Computed values

When MoO₇Si₂ (space group P2/c, #13) is calculated with r2SCAN+U+rVV10, the calculated energy band gap is 2.84 eV.